Computed values

Tl4MoO5 [I4] / DFT (r2SCAN) / r2SCAN-calculated ε_inf: 6.83
HgSeO₂F [P1̄] / DFT (r2SCAN) / r2SCAN-calculated ε_inf: 3.58
Rb2NiS2 [Immm] / DFT (r2SCAN) / r2SCAN-calculated ε_inf: 5.14
LiGaSnS4 [I-4] / DFT (r2SCAN) / r2SCAN-calculated ε_inf: 5.12
lanthanum tin iodide (LaSnI₅) [Cmcm] / DFT (r2SCAN) / r2SCAN-calculated ε_inf: 5.55
NaIrS2 [P-3m1] / DFT (r2SCAN) / r2SCAN-calculated ε_inf: 8.51
MgIn₂Se₂S₂ [R3̄m] / DFT (r2SCAN) / r2SCAN-calculated ε_inf: 5.78
Ge₂(SH)₂S₃ [Fdd2] / DFT (r2SCAN) / r2SCAN-calculated ε_inf: 4.16
NaBrF₄ [I4/mcm] / DFT (r2SCAN) / r2SCAN-calculated ε_inf: 2.49
magnesium gallium telluride (MgGa₂Te₄) [I4̄2m] / DFT (r2SCAN) / r2SCAN-calculated ε_inf: 8.05
Tl₃AsO₄ [Imm2] / DFT (r2SCAN) / r2SCAN-calculated ε_inf: 5.04
thallium aluminum molybdenum oxide (TlAlMo₂O₈) [P3̄m1] / DFT (r2SCAN) / r2SCAN-calculated ε_inf: 3.33
lithium magnesium hydride (Li₂MgH₄) [Cmmm] / DFT (r2SCAN) / r2SCAN-calculated ε_inf: 3.28
KNa₂BP₂ [Pnnm] / DFT (r2SCAN) / r2SCAN-calculated ε_inf: 4.29
strontium lead selenide (Sr₂PbSe₃) [I4/mmm] / DFT (r2SCAN) / r2SCAN-calculated ε_inf: 7.65
magnesium indium telluride (MgIn₂Te₄) [I4̄] / DFT (r2SCAN) / r2SCAN-calculated ε_inf: 7.55
cesium molybdenum oxide (Cs₄MoO₅) [I4] / DFT (r2SCAN) / r2SCAN-calculated ε_inf: 3.26
Tl₂MgI₂Cl₂ [I4/mmm] / DFT (r2SCAN) / r2SCAN-calculated ε_inf: 4.69
4H-PbI₂ / DFT (r2SCAN) / r2SCAN-calculated ε_inf: 5.60 [expt.: PbI2 (P-3m1): electronic permittivity 6.1 (in the basal plane, infrared reflectivity)]
tetragonal CsPb₂Br₅ [I4/mcm] / DFT (r2SCAN) / r2SCAN-calculated ε_inf: 4.44
beryllium vanadium oxide (BeV₂O₆) [C2] / DFT (r2SCAN) / r2SCAN-calculated ε_inf: 3.81
Mg₂P₂Se₆ [R3̄] / DFT (r2SCAN) / r2SCAN-calculated ε_inf: 6.05
Li3PS4 [Cm] / DFT (r2SCAN) / r2SCAN-calculated ε_inf: 3.97
KHgAsO₄ [Fdd2] / DFT (r2SCAN) / r2SCAN-calculated ε_inf: 3.84